Computed values

MACE-MPA-0 (machine-learned potential) gives orthorhombic ordered GaSb0.5As0.5 (No. 25) ((001)-plane biaxial strain: -1%) an energy relative to the unstrained cell of 1.140 meV/atom and a mean in-plane stress, positive in tension of -0.696 GPa. PET-OMAD-S (machine-learned potential) gives rhombohedral In2SbBi (No. 160) ((0001)-plane biaxial strain: -0.8%) an energy relative to the unstrained cell of 1.013 meV/atom and a mean in-plane stress, positive in tension of -0.576 GPa.